Calculated properties

Calculations on an anatase cell of 16 TiO$_{2}$ units with B occupying 3 of the Ti sites and 1 of the interstitial sites (lowest arrangement found, stress-free, space group P1, the ideal anatase cell's axes a ≤ b) with PBEsol on r2SCAN+rVV10 geometries (remark: this method missed its lab check) yield an electronic contribution to the permittivity along a of 5.73, an optical dielectric constant along the b axis of 5.39 and an ε$_{∞}$ along c of 5.55.